Calculated properties

At the HISS level, the La3Cu (100) surface [Imm2, #44] (t_film = 9.0 Å) (remark: doubtful: it includes the strain energy of another functional's geometry) shows an E_surf of 0.84 J m-2. At the r²SCAN level, the LaRhP (110) surface [I41md, #109] (t_film = 4.3 Å) shows an E_surf of 1.15 J m-2.